Compound, Functional, dTS(C–C) of the breaking bond [angstrom], "Imaginary frequency of the transition state (magnitude, rigid slab) [cm⁻¹]", net adsorbate charge at the transition state from Bader analysis [e], ZPVE correction to the forward barrier height [eV]
dissociation of adsorbed CCHCC into adsorbed CCHC and adsorbed carbon on the Si-terminated HfSi(210) surface (axis setting b < c < a), rev-vdW-DF2, 2.26, 171, -3.90, -0.06